{"compound": "a single Fe adatom at a B step (with a triangular microfacet) of Ir(111)", "method": "r2SCAN+rVV10", "shortest distance to an Ir atom at the bottom of the step [Å]": 2.44, "Bader charge at the foot of the step [e]": 0.73, "absolute Hirshfeld spin moment at the foot of the step [μ_B]": 3.50}
{"compound": "a single W adatom on one layer of pseudomorphic Ir on Cu(111)", "method": "r2SCAN+rVV10", "remark": "the added element's arrangement is assumed", "nearest-neighbour distance to Ir at the saddle point for the most facile hop [Å]": 2.35, "adatom height at the transition state of the easiest hop, relative to the clean surface's outermost atom [Å]": 1.88, "Bader charge at the saddle point of the lowest-barrier hop [e]": 0.96, "absolute Hirshfeld spin moment of the adatom at the saddle point of the easiest hop [μ_B]": 0.00}